Simulation summary

At the r²SCAN level, strontium nitride fluoride (space group R-3m, No. 166) (lattice parameters set to Ba2NF values) shows a calculated band-gap energy of 1.38 eV. At the PBEsol level, AgBiSF2 (space group Cmcm, No. 63) shows a calculated band-gap energy of 2.15 eV. According to HSE06, intermetallic NbNi2 (space group Cmcm, No. 63) (biaxial ε_∥ = -0.8%, (001) plane) (remark: doubtful) has a calculated band-gap energy of 0.00 eV. At the HISS+SOC level, Al2Ga2N3As (space group P3m1, No. 156) shows a calculated band-gap energy of 0.00 eV.